DFT results

C10H16Cl2N4O8 [No. 2] | r2SCAN+rVV10 | stiffness coefficient c11 20.4 GPa | stiffness coefficient c12 17.2 GPa | stiffness coefficient c13 17.0 GPa | stiffness coefficient c22 29.1 GPa | stiffness coefficient c23 10.8 GPa | stiffness coefficient c33 41.7 GPa
Nb6VSn [No. 200] | r2SCAN | stiffness coefficient c11 307 GPa | stiffness coefficient c12 103 GPa | stiffness coefficient c44 69.7 GPa
Cu2SO4 [No. 15] | r2SCAN | stiffness coefficient c11 39.7 GPa | stiffness coefficient c12 19.3 GPa | stiffness coefficient c13 27.6 GPa | stiffness coefficient c22 38.9 GPa | stiffness coefficient c23 30.4 GPa | stiffness coefficient c33 83.1 GPa
Nd2Al3Ge4 [No. 64] | r2SCAN | stiffness coefficient c11 105 GPa | stiffness coefficient c12 52.1 GPa | stiffness coefficient c13 58.1 GPa | stiffness coefficient c22 151 GPa | stiffness coefficient c23 54.4 GPa | stiffness coefficient c33 125 GPa
Ba4MgGa3 [Pmm2] | r2SCAN | Vzz(Mg) -2.52 ×10²¹ V/m² | Mg-site field-gradient asymmetry parameter 0.21 | size of the Mg NMR quadrupolar coupling CQ 12.1 MHz | highest Mg NQR frequency 3.60 MHz
CsKReF6 [P-31c] | r2SCAN | μ_0M_s 0.17 T
LaIr4Zn [No. 187] | r2SCAN | size of the Zn NMR quadrupolar coupling CQ 30.3 MHz | highest Zn NQR frequency 9.08 MHz
Ba2MoN3 [No. 2] | r2SCAN | band gap pressure coefficient -11.6 meV/GPa | theoretical band-gap deformation potential dE_g/d ln V 0.89 eV | theoretical dE_g^dir/d ln V 0.89 eV | bulk modulus (K) 76.6 GPa
Bi2MnSe4 [No. 12] | r2SCAN+rVV10 | Vzz(Bi) 6.71 ×10²¹ V/m² | Bi-site field-gradient asymmetry parameter 0.30 | size of the Bi NMR quadrupolar coupling CQ 68.4 MHz | highest Bi NQR frequency 11.3 MHz | Vzz(Mn) 1.51 ×10²¹ V/m² | Mn-site field-gradient asymmetry parameter 0.73
In2S3 [Pbam] | r2SCAN+rVV10 | a-axis hole effective mass 0.60 m_e | hole effective mass along [010] 1.6 m_e | hole effective mass along the c axis 1.9 m_e
HfVPt6 [No. 123] | r2SCAN | (ρλ)_max (worst transport axis) 19.9 ×10⁻¹⁶ Ω m² | charge-current spin polarization Pj 11 %
Hf2Cu2Zn [P4/mbm] | r2SCAN | V/N 16 Å³/atom
AuNpN [No. 129] | r2SCAN | ħω_p (intraband, unscreened) 2.25 eV | smallest principal value of unscreened ħω_p 0.84 eV | energy of the lowest-lying plasmon 14.55 eV | total solar absorptance of an opaque surface 53 % | luminous transmittance T_lum for a 10 nm thin film 33 % | spectral width of the hyperbolic regime 0.00 eV
La6Sn2SbSe3 [No. 12] | r2SCAN+rVV10 | La 5d contribution to N(EF) in states per eV per La atom 0.34 | La 4f contribution to N(EF) in states per eV per La atom 0.055 | Sn 5s contribution to N(EF) in states per eV per Sn atom 0.001 | Sn 5p contribution to N(EF) in states per eV per Sn atom 0.18 | Sb 5s contribution to N(EF) in states per eV per Sb atom 0.001 | Sb 5p contribution to N(EF) in states per eV per Sb atom 0.065
Ba4AsPCl2 [No. 10] | r2SCAN+rVV10 | P 3p PDOS per atom integrated over occupied states 5.0 | normalized first moment of the occupied P 3p projected density of states about the VBM -0.41 eV | Cl 3p PDOS per atom integrated over occupied states 5.8 | normalized first moment of the occupied Cl 3p projected density of states about the VBM -4.67 eV
Ba6Ni7F26 [No. 71] | r2SCAN+U | me*[100] 3.4 m_e